Computed values

- cinnabar (HgS), temperature: 900, bands: hse06, carriers: electrons, doping: 19: phonons at Γ and the response to a field (r2SCAN+rVV10) AMSET input static dielectric constant ε<sub>0</sub> 16.9, effective POP energy 18 meV
- SrPb4Se5 [R-3m]: phonons at Γ and the response to a field (r2SCAN+rVV10) AMSET input static dielectric constant ε<sub>0</sub> 81.6, effective POP energy 19 meV
- SnGeTe2 [P2/m]: phonons at Γ and the response to a field (r2SCAN) AMSET input static dielectric constant ε<sub>0</sub> 23.6, effective POP energy 19 meV
- Sr6GeN2Se [Pmn21], temperature: 600, bands: hse06, carriers: holes, doping: 19: phonons at Γ and the response to a field (r2SCAN) AMSET input static dielectric constant ε<sub>0</sub> 26.4, effective POP energy 29 meV
- CuZn<sub>2</sub>Au<sub>3</sub>Si<sub>2</sub>Te<sub>8</sub> [No. 81], temperature: 600, bands: hse06, carriers: holes, doping: 19: phonons at Γ and the response to a field (r2SCAN) AMSET input static dielectric constant ε<sub>0</sub> 17.0, effective POP energy 11 meV
- Cs<sub>2</sub>KBi [No. 194], temperature: 600, bands: hse06, carriers: holes, doping: 19: phonons at Γ and the response to a field (r2SCAN+rVV10) AMSET input static dielectric constant ε<sub>0</sub> 10.3, effective POP energy 9 meV
- AgScTe<sub>2</sub> [No. 186], temperature: 900, bands: hse06, carriers: holes, doping: 19: phonons at Γ and the response to a field (r2SCAN) AMSET input static dielectric constant ε<sub>0</sub> 17.9, effective POP energy 26 meV
- Y<sub>3</sub>InSe<sub>6</sub> [No. 36]: phonons at Γ and the response to a field (r2SCAN+rVV10) AMSET input static dielectric constant ε<sub>0</sub> 13.7, effective POP energy 27 meV